Computed values

1. 4H-silicon carbide, diffusion of Si-site B via Si vacancies, 2- charge state, unpaired electrons: 3: r²SCAN (remark: this method missed its lab check) hopping barrier within the (0 0 1) plane 3.39 eV
2. polar orthorhombic hafnium dioxide, interstitial Pd diffusion, 2+ charge state: HSE barrier to migration in the [0 0 1] direction 2.14 eV